{"formula": "Nb₆PdAs", "sg": "Pm3̄", "xc": "PBEsol", "net moment [μB/atom]": 0.00}
{"formula": "WC-type ZrSe", "xc": "r²SCAN", "net moment [μB/atom]": 0.00}
{"formula": "Sr₃P₄", "sg": "Fdd2", "xc": "r²SCAN", "net moment [μB/atom]": 0.00}
{"formula": "yttrium bromide", "sg": "P6₃/mmc", "xc": "r²SCAN+rVV10", "net moment [μB/atom]": 0.00}